DFT results

Q: What does r2SCAN+rVV10, with independent particles give for Ta2NiSe7 (C2/m, no. 12)?
A: The k_film(365 nm) is 1.59 and the film refractive index at 365 nm is 2.64.

Task: estimate the r2SCAN+U result for MoSi2O6 (C2/c).
Answer: net magnetic moment μ 0.22 μ_B/atom

Q: What does PBEsol give for Ba3Mo2O7 (I4/mmm, no. 139)?
A: The shear modulus is 65 GPa and the Young's modulus is 170 GPa.

Task: estimate the r2SCAN+U result for MnAlSnO5 (Pnnm, no. 58).
Answer: heat of formation -2.26 eV atom⁻¹

Task: estimate the r2SCAN, for the best-conducting or the mean polarisation result for Pu2Si3 (Cmcm, no. 63) (remark: above a zero of ε1 at 0.22 eV that is too damped to count).
Answer: lowest plasmon excitation energy (polarization-averaged or polarized along the best-conducting direction) 15.51 eV

Q: What does r²SCAN give for La3Bi2Te (Immm, no. 71)?
A: The width of the transparency window above the lowest plasmon is 0.37 eV, the hyperbolic bandwidth is 0.00 eV, the CIELAB chroma is 1, the CIELAB lightness is 66, the CIE a* is 0.00 and the CIE b* is -1.

Q: What does r²SCAN give for the (101) surface of CoRhAs (Pnma)?
A: The work function is 4.85 eV.

Q: What does r²SCAN give for CaGe2 (P-3m1, no. 164)?
A: The heat of formation is -0.54 eV atom⁻¹.

Task: estimate the PBEsol result for Sr3In (P63/m, no. 176).
Answer: net magnetic moment μ 0.00 μ_B/atom

Q: What does r2SCAN+rVV10 give for Ti2AlGe3 (Amm2, no. 38)?
A: The calculated band gap Eg is 0.00 eV.

Task: estimate the r²SCAN result for FeCo5 (P-3m1, no. 164).
Answer: maximum local magnetic moment 2.97 μ_B, volume magnetization μ0M 2.17 T, unsigned degree of spin polarisation at EF 66 % and energetic preference for ferromagnetism over the lowest-lying alternative ordering 189 meV per magnetic atom

Q: What does r2SCAN+DMFT at 600 K with a fixed double counting, paramagnetic, from the conductivity under 0.5 eV give for MnCu3 (Pm-3m)?
A: The plasma energy ħω_p from σ1(ω) below 0.5 eV in dynamical mean-field theory is 4.60 eV.

Q: What does r2SCANh give for In2Ge2O7 (Fd-3m)?
A: The net magnetic moment μ is 0.00 μ_B/atom.

Q: What does phonons alone in r2SCAN, at 300 K give for Ni2ZnB (C2/m, no. 12)?
A: The electron MFP at room temperature (r²SCAN, incl. SOC correction if any) is 9.4 nm and the phonon contribution to the electrical resistivity at room temperature is 13.33 μΩ cm.

Q: What does r²SCAN give for Cd2Si2As3P (C2, no. 5)?
A: The phonon thermal conductivity κph in the direction where it is highest, from the Boltzmann equation with r2SCAN at room temperature is 9.25 W/mK.

Q: What does r²SCAN give for ThNi2P2 (Pnma, no. 62)?
A: The heat of formation is -1.12 eV atom⁻¹.

Task: estimate the HSE06 result for Gd2Ti2O5Te2 (I4/mmm, no. 139).
Answer: net magnetic moment μ 0.00 μ_B/atom

Task: estimate the r2SCANh result for Mg3MoO6 (R3, no. 146) (remark: without LO-TO splitting).
Answer: highest-frequency Γ mode without LO–TO splitting 811 cm⁻¹

Q: What does Boltzmann equation in the hybrid HSE06 give for Be2TeSe (I-42d, no. 122)?
A: The coherence (tunnelling) conductivity normalised to total κL at room temperature (HSE06 + BTE) is 0.43 %, the lattice thermal conductivity anisotropy κ_max/κ_min at room temperature (HSE06) is 1.02, the HSE06 lattice thermal conductivity along the least conductive direction at room temperature is 46.09 W/mK, the mean relative phonon linewidth at room temperature (HSE06) is 0.2 % and the average lattice thermal conductivity at room temperature from the Boltzmann transport equation (HSE06) is 46.33 W/mK.

Q: What does the Bethe-Salpeter equation (on r2SCAN's bands, from G0W0's gap) give for gamma-MgH2 (Pbcn)?
A: The calculated excitation energy of the lowest bright exciton (using the G0W0 quasiparticle gap) is 6.16 eV.

Q: What does HSE06 give for MgCdTe2 (P-4m2, no. 115)?
A: The calculated band gap Eg is 2.29 eV.

Q: What does r²SCAN give for Sc6CP2 (100) (P21/c, no. 14)?
A: The γ_surf is 1.23 J m-2.

Task: estimate the HSE06 result for SrTi2Nb2O6 (P4/mmm, no. 123).
Answer: net magnetic moment μ 0.00 μ_B/atom

Task: estimate the r²SCAN result for Ca2HgCdSe4 (I-42m, no. 121).
Answer: net magnetic moment μ 0.00 μ_B/atom